Computed values

[rev-vdW-DF2] orthorhombic ZnSnN2 (Pna21) (remark: doubtful: it includes the strain energy of another functional's geometry): formation energy per atom = 0.00 eV atom⁻¹
[r²SCAN] WVS4 (P-3m1) (remark: doubtful: it includes the strain energy of another functional's geometry): formation energy per atom = -0.98 eV atom⁻¹
[PET-OMAD-S+D3(BJ) (machine-learned potential)] BiSbSeTe2 (P21/m): formation energy per atom = -0.24 eV atom⁻¹
[PET-OMat-S (machine-learned potential)] HfTaAl3C4 (P-6m2): formation energy per atom = -0.43 eV atom⁻¹
[revPBE] WVS2Se2 (P-6m2) (remark: doubtful: it includes the strain energy of another functional's geometry): formation energy per atom = -0.64 eV atom⁻¹
[PBE] Y2FeAlO6 (Fm-3m): formation energy per atom = -2.67 eV atom⁻¹
[PET-OMat-S (machine-learned potential)] Fe2Co3Ni3 (Pmmm): formation energy per atom = -0.05 eV atom⁻¹
[PBEsol] zinc-blende MgS: formation energy per atom = -1.41 eV atom⁻¹; vs experiment: MgS (Fm-3m): formation enthalpy = -84.39 kcal/mol (298 K)